Calculated properties

Formula & Symmetry & Theory & E$_{f}$ [eV/atom] \\
\hline
Fe$_{6}$PdRu & P4mm & DFT-r2SCAN & 0.03 \\
Ca$_{2}$NiSi$_{3}$ & Pmmn & DFT-PBEsol & -0.62 \\
AgHfSe$_{4}$Y & P4$_{1}$22 & DFT-HSE06 & -1.48 \\
F$_{15}$KTa$_{2}$Zn$_{2}$ & R$\bar{3}$c & DFT-r2SCAN & -3.19 \\
TaBO4 & I41/amd & r²SCANh & -2.95 \\
Ag$_{2}$Hg$_{2}$S$_{2}$Se$_{3}$Si & C2 & DFT-r2SCAN & -0.33 \\
Hg$_{3}$Mg$_{8}$SnTe$_{12}$ & Cm & HSEsol & -0.72 \\
Sc3Co4Al & I4/mmm & DFT-r2SCAN & -0.33 \\
Nb2WO8 & Pmmn & r²SCAN+rVV10 & -2.69 \\
Co$_{4}$SiY & P$\bar{6}$m2 & DFT-r2SCAN & -0.28 \\
Ho2Mn2O7 & Fd-3m & r²SCAN+U & -2.94 \\
GeNi$_{3}$O$_{15}$Ti$_{5}$ & P2$_{1}$ & r²SCAN+U & -2.57 \\